Simulation summary

Compound & System & Method & Remark & 0 K dissociation energy [eV] \\
\hline
gas-phase dissociation LaCl2(NMe2)⁺ → LaCl(NMe2) + Cl⁺ & - & ωB97M-V//ωB97X-D3(BJ) & not checked against measurements & 10.84 \\
the gas-phase dissociation MoClBr4⁺ → MoBr4 + Cl⁺ & - & ωB97M-V//ωB97X-D3(BJ) & not checked against measurements; unsure, as CCSD(T) disagrees; a ground state's spin is unsure & 5.49 \\
gas-phase dissociation AlMe2(NH2)⁺ → AlMe2 + NH2⁺ & - & ωB97M-V//ωB97X-D3(BJ) & not checked against measurements & 6.91 \\
the gas-phase dissociation WO2I2⁺ → WOI2 + O⁺ & - & ωB97M-V//ωB97X-D3(BJ) & not checked against measurements & 10.39 \\
SiFClI⁻(g) → SiClI(g) + F⁻(g) & - & ωB97M-V//ωB97X-D3(BJ) & not checked against measurements & 4.31 \\
dissociation of Ru(OAc)₂⁺ into Ru(OAc)⁺ and OAc in the gas phase & - & ωB97M-V//ωB97X-D3(BJ) & not checked against measurements & 3.96 \\
the gas-phase dissociation Bi(NMe2)2⁻ → Bi(NMe2)⁻ + NMe2 & - & ωB97M-V//ωB97X-D3(BJ) & not checked against measurements & 1.66 \\
SFCl⁻(g) → SCl(g) + F⁻(g) & - & ωB97M-V//ωB97X-D3(BJ) & not checked against measurements & 1.99 \\
gas-phase dissociation MoCp2F2⁺ → MoCp2F + F⁺ & - & ωB97M-V//ωB97X-D3(BJ) & not checked against measurements & 14.94 \\
unimolecular decomposition GeH₂(SiH₃)⁻ → H + GeH(SiH₃)⁻ in vacuum & - & ωB97M-V//ωB97X-D3(BJ) & not checked against measurements & 2.96 \\
gas-phase dissociation Sb(NMe2)⁻ → Sb + NMe2⁻ & - & ωB97M-V//ωB97X-D3(BJ) & not checked against measurements & 2.47 \\
gas-phase dissociation ZnH(NEt2)⁻ → ZnH⁻ + NEt2 & - & ωB97M-V//ωB97X-D3(BJ) & not checked against measurements; the ion is at best metastable & 1.84 \\
the gas-phase dissociation SiH(NHtBu)2⁻ → SiH(NHtBu) + NHtBu⁻ & - & ωB97M-V//ωB97X-D3(BJ) & not checked against measurements & 2.73 \\
the gas-phase dissociation HfCl2(NH3)⁺ → HfCl(NH3)⁺ + Cl & - & ωB97M-V//ωB97X-D3(BJ) & not checked against measurements; spin-contaminated & 4.92 \\
gas-phase dissociation SnCl3(OPh)⁻ → SnCl2(OPh)⁻ + Cl & - & ωB97M-V//ωB97X-D3(BJ) & not checked against measurements & 1.89 \\
dissociation of W(CO)₅(N₂)⁺ into W(CO)₅⁺ and N₂ in the gas phase & - & ωB97M-V//ωB97X-D3(BJ) & not checked against measurements; far from the other functionals & 1.07 \\
the gas-phase dissociation As(CF3)2⁺ (rearranged) → As(CF3) + CF3⁺ & - & ωB97M-V//ωB97X-D3(BJ) & not checked against measurements & 2.51 \\
reaction H₃PO₄⁺(g) → HOPO₂OH⁺(g) + H(g) & parent molecule: phosphoric acid & ωB97M-V//ωB97X-D3(BJ) & not checked against measurements & 4.95 \\
gas-phase dissociation SnMe3(OMe)⁺ → SnMe2(OMe)⁺ + CH3 & - & ωB97M-V//ωB97X-D3(BJ) & not checked against measurements & 0.91 \\
gas-phase dissociation Y(EtCp)3⁻ → Y(EtCp)2⁻ + EtCp & - & ωB97M-V//ωB97X-D3(BJ) & not checked against measurements; spin-contaminated; more diffuse functions might bind the anion more & 4.08 \\
reaction SeO₂Br₂⁺(g) → SeOBr₂⁺(g) + O(g) & - & ωB97M-V//ωB97X-D3(BJ) & not checked against measurements; the ion is at best metastable & 1.50 \\
gas-phase dissociation AlMe2(NCO)⁻ → AlMe2⁻ + NCO & - & ωB97M-V//ωB97X-D3(BJ) & not checked against measurements & 4.87 \\
dissociation of gaseous SiF₃(NCO)⁻ into SiF₃ and NCO⁻ & - & ωB97M-V//ωB97X-D3(BJ) & not checked against measurements & 2.29 \\
gas-phase dissociation BH3(SMe2)⁺ → BH2(SMe2) + H⁺ & - & ωB97M-V//ωB97X-D3(BJ) & not checked against measurements & 8.40 \\
gas-phase dissociation CF3CHFCHF2⁻ (much stretched) → CHF2CHF⁻ (as loosely held pieces) + CF3 & parent molecule: 1,1,1,2,3,3-hexafluoropropane & ωB97M-V//ωB97X-D3(BJ) & not checked against measurements & 2.27 \\
gas-phase dissociation RhCp(CO)(py)⁻ → Rh(CO)(py) + Cp⁻ & py: pyridine & ωB97M-V//ωB97X-D3(BJ) & not checked against measurements & 1.58 \\
gas-phase dissociation MoEtCl⁺ → MoEt + Cl⁺ & - & ωB97M-V//ωB97X-D3(BJ) & not checked against measurements & 9.85 \\
gas-phase dissociation dmae⁻ → (CH3)2NCH2CHO + H⁻ & parent molecule: 2-dimethylaminoethoxyl radical & ωB97M-V//ωB97X-D3(BJ) & not checked against measurements & 1.74 \\
gas-phase dissociation Al(NEtMe)3⁺ → Al(NEtMe)2⁺ + NEtMe & - & ωB97M-V//ωB97X-D3(BJ) & not checked against measurements & 2.19 \\
gas-phase dissociation SnMe(CF3)⁻ → SnMe⁻ + CF3 & - & ωB97M-V//ωB97X-D3(BJ) & not checked against measurements & 3.17 \\
the gas-phase dissociation TaCl5(SMe2)⁺ (in loosely held pieces) → TaCl4(SMe2)⁺ + Cl & - & ωB97M-V//ωB97X-D3(BJ) & not checked against measurements; DFT may falsely share the charge between the ion's pieces & 1.32 \\
RuCl₄⁻(g) → RuCl₃(g) + Cl⁻(g) & - & ωB97M-V//ωB97X-D3(BJ) & not checked against measurements & 3.06 \\